First-principles data

monoclinic C17H19NO2 (space group P21, monoclinic) by r2SCAN+rVV10 shifted to the HSE06 gap → photon energy hν at the 1 per micron onset of direct absorption 3.80 eV, theoretical optical absorption onset relative to Eg 0.02 eV, photon energy hν at the 10 per micron onset of direct absorption 3.86 eV, coefficient of direct absorption for 589 nm light 0.00 per μm, limiting efficiency of a 0.5-micrometre-thick solar cell based on the direct absorption spectrum 0.3 %
orthorhombic Au1 Bi1 O3 (space group Pnma, orthorhombic) by r2SCAN+rVV10 → E_form -0.8 eV per atom
SrCu2Al3 (space group Cmcm) by DFT (r2SCAN) → theoretical bandgap energy 0.0 eV
normal spinel magnesium indium sulfide by r2SCAN+SOC → spin splitting ΔEVB 0.00 meV, valence-band spin-splitting constant 0.00 eV Å, conduction-band spin-orbit splitting ΔSO 0.009 eV, spin-splitting energy ΔE (CB) 0.00 meV, spin-splitting coefficient αCB 0.00 eV Å
orthorhombic Ru4 Si3 (space group Pnma, orthorhombic) by DFT (r2SCAN) → atomic volume 13 Å³/atom
LaCu9Zn3 (space group C2/m) by DFT (r2SCAN) → density of states at the Fermi level 0.44 per eV per atom
orthorhombic Al2 Ga2 Hf3 (space group Immm, orthorhombic) by DFT (r2SCAN) → real dielectric function ε1(633 nm) 4.6, Im(ε) at 633 nm 18
monoclinic ordered ScHf0.5Zr0.5P2 (space group P2/m, monoclinic) by DFT (r2SCAN) → shear modulus G 80.1 GPa, Young's modulus 198 GPa, Poisson coefficient 0.23, ρ 5.45 g/cm3, bulk modulus 123 GPa, universal anisotropic index 0.65
tetragonal Mn2 Na2 O3 (space group P43212, tetragonal) by r2SCAN+U shifted to the HSE06 gap → long-wavelength refractive index 1.86, ε∞ 3.45, optical constant n at 589 nm 1.96, Δn(λ → ∞) 0.008, birefringence at 589 nm 0.022, photon energy hν at the 1 per micron onset of direct absorption 2.35 eV
orthorhombic Ni1 Sn2 Y1 (space group Pnma, orthorhombic) by DFT (r2SCAN) → N(EF) including spin-orbit coupling 0.33 per eV per atom
rhombohedral Li6 Nb1 O6 Rb1 (space group R-3m, rhombohedral) by r2SCAN shifted to the HSE06 gap → photon energy hν at the 1 per micron onset of direct absorption 5.68 eV, theoretical optical absorption onset relative to Eg 0.34 eV, photon energy hν at the 10 per micron onset of direct absorption 5.77 eV, coefficient of direct absorption for 589 nm light 0.00 per μm, limiting efficiency of a 0.5-micrometre-thick solar cell based on the direct absorption spectrum 0.0 %
monoclinic Ba5 Hg1 (space group C2/m, monoclinic) by DFT (r2SCAN) → density of states at the Fermi level 0.96 per eV per atom
B1 praseodymium arsenide by r2SCAN+rVV10 → praseodymium 5d occupation number per atom 2.0, arsenic 4s occupation number per atom 1.5, occupied As 4s band centre relative to EF -9.93 eV, arsenic 4p occupation number per atom 3.9, occupied As 4p band centre relative to EF -1.89 eV
cubic Ca1 F6 U1 (space group Fm-3m, cubic) by r2SCAN+U → site-resolved magnetic moment (U) 1.67 Bohr magnetons
trigonal Ag6 Cl14 Mn3 (space group P3, trigonal) by hybrid DFT (HSE06) → theoretical bandgap energy 0.0 eV
C10H14O3S2 (space group P21) by r2SCAN+rVV10 → ΔE(VB1–VB2) 0.00 eV